{"formula": "Cd4HgSSe4", "sg": "Imm2, orthorhombic", "xc": "r2SCAN", "CBM effective mass [m_0]": 0.08}
{"formula": "Ga2AlP2Sb", "sg": "Cm", "xc": "SCAN", "CBM effective mass [m_0]": 0.24}
{"formula": "BeMg3S4", "sg": "I-42m, tetragonal", "xc": "HSE06", "CBM effective mass [m_0]": 0.43}
{"formula": "Al3As2Sb", "sg": "P6_3mc, hexagonal", "xc": "HLE16", "CBM effective mass [m_0]": 0.13}
{"formula": "Cs2KRbTeSe5", "sg": "Cm", "xc": "PBEsol", "CBM effective mass [m_0]": 0.58}
{"formula": "RbTlIn2ICl3", "sg": "Pm, monoclinic", "xc": "PBEsol", "remark": "doubtful", "CBM effective mass [m_0]": 0.45}
{"formula": "InSiS3", "sg": "P-31m, trigonal", "xc": "MS1", "CBM effective mass [m_0]": 0.26}
{"formula": "dibismuth tritelluride", "sg": "R3m, rhombohedral", "case": "free-standing 2D crystal, 1-layer slab", "xc": "r²SCAN+D3(BJ)", "CBM effective mass [m_0]": 0.10}
{"formula": "InSbSSe2", "sg": "P3m1, trigonal", "case": "free-standing 2D crystal, 1-layer slab", "xc": "r²SCAN+D3(BJ)", "CBM effective mass [m_0]": 0.17}
{"formula": "Sn2PtSe6", "sg": "R-3, rhombohedral", "case": "free-standing 2D crystal, 1-layer slab", "xc": "HSEsol", "CBM effective mass [m_0]": 0.57}
{"formula": "CaSb2O4", "sg": "C2/m, monoclinic", "xc": "LDA", "CBM effective mass [m_0]": 0.83}
{"formula": "Sr8SnPbO12", "sg": "R-3", "xc": "MS2", "CBM effective mass [m_0]": 0.46}
{"formula": "SrLaAuSTe2", "sg": "Cmcm", "xc": "r2SCAN", "remark": "doubtful: two programs disagree under PBEsol", "CBM effective mass [m_0]": 0.43}
{"formula": "diindium trisulfide", "sg": "Cm, monoclinic", "case": "free-standing 2D crystal, 1-layer slab", "xc": "rVV10", "remark": "doubtful", "CBM effective mass [m_0]": 0.41}
{"formula": "N2SI2", "sg": "P21/c", "xc": "r²SCAN+D3(BJ)", "CBM effective mass [m_0]": 2.02}
{"formula": "K2HfH2F4", "sg": "Amm2, orthorhombic", "xc": "rSCAN", "CBM effective mass [m_0]": 0.95}